DFT results

HSE gives a Nb_i center in diamond cubic Si in Fd-3m (charge +1, spin 1, about C3v symmetry, nucleus: Si with 4 Si at 2.33 to 2.44 Å and 1 Nb at 2.49 Å, 2.49 Å from the atom with the most spin, mean of 3 alike) (remark: sensitive to the k-mesh; the isotropic part lacks core polarization) a Si-29 contact hyperfine constant of 16.1 MHz and a ²⁹Si anisotropic hyperfine parameter b (with A∥ = a + 2b) of 0.81 MHz.